Simulation summary

TaW3Mo4Ru4Pt4 [Immm, orthorhombic], -4.5% equibiaxial strain in (001); MVS; DOS within ~0.4 eV of EF: 0.662 states/eV per atom
TaMo3S5Te3 [P3m1, trigonal]; LDA; DOS within ~0.4 eV of EF: 0.230 states/eV per atom
Zr3VC2P2 [P-3m1, trigonal]; PBEsol; DOS within ~0.4 eV of EF: 0.427 states/eV per atom
niobium disulphide (NbS2) [Pa-3, cubic]; r2SCAN+D3(BJ); DOS within ~0.4 eV of EF: 0.895 states/eV per atom; Voigt–Reuss–Hill shear modulus: 38.33 GPa; Hill Young's modulus EH: 104.7 GPa; structural energy difference relative to the P63/mmc form: 389.2 meV atom⁻¹; polycrystalline Poisson's ratio ν (Hill average): 0.366; polycrystalline P-wave velocity: 6.226 km s⁻¹
C14 Laves phase TiCr2, at a pressure of 3 GPa; r²SCAN; DOS within ~0.4 eV of EF: 0.662 states/eV per atom
Hf4VSSe9 [P3m1]; rev-vdW-DF2; DOS within ~0.4 eV of EF: 0.277 states/eV per atom; spin polarization near EF: 59.81 %; maximum local spin moment: 1.329 μ_B
WTi3S4Se4 [R3m, rhombohedral]; AM05; DOS within ~0.4 eV of EF: 0.474 states/eV per atom
ZrPtSb [Pnma, orthorhombic]; r²SCAN (remark: doubtful: it relaxed to a cell whose proportions differ from the given one's by over 8%); DOS within ~0.4 eV of EF: 0.599 states/eV per atom; Voigt–Reuss–Hill shear modulus: 30.29 GPa; Hill Young's modulus EH: 84.92 GPa; polycrystalline Poisson's ratio ν (Hill average): 0.402; polycrystalline P-wave velocity: 4.060 km s⁻¹; transverse elastic wave velocity in the polycrystal: 1.643 km s⁻¹